Computed values

Formula; Space group; Case; Theory; Result
orthorhombic CdMg2Te5Zn2; Imm2; -0.75% biaxial strain parallel to (010); r2SCAN meta-GGA; "unit-cell parameter a 4.435 Å; cell length b 4.500 Å; lattice parameter c 31.68 Å; theoretical density 4.883 g/cc; average distance from each atom to its closest neighbor 2.723 Å; distance from tellurium to the closest atom in its first coordination shell 2.659 Å"
monoclinic Mo2S3Se5W2; Cm; -1% biaxial strain parallel to (100); r2SCAN+D3(BJ); "unit-cell parameter a 26.29 Å; cell length b 3.218 Å; lattice parameter c 5.573 Å; theoretical density 7.573 g/cc; average distance from each atom to its closest neighbor 2.449 Å; distance from sulfur to the closest atom in its first coordination shell 2.396 Å"
trigonal C5GeSi6; P3m1; pressurized to 4.5 GPa; rev-vdW-DF2; "unit-cell parameter a 3.035 Å; lattice parameter c 17.84 Å; theoretical density 3.515 g/cc; average distance from each atom to its closest neighbor 1.919 Å; distance from carbon to the closest atom in its first coordination shell 1.863 Å; maximum distance from C to its first-shell neighbors 1.898 Å"
orthorhombic CaO6SnSrTi; Pmmm; -; GGA-PBEsol; "unit-cell parameter a 3.966 Å; cell length b 5.581 Å; lattice parameter c 5.595 Å; theoretical density 5.233 g/cc; average distance from each atom to its closest neighbor 2.118 Å; distance from strontium to the closest atom in its first coordination shell 2.791 Å"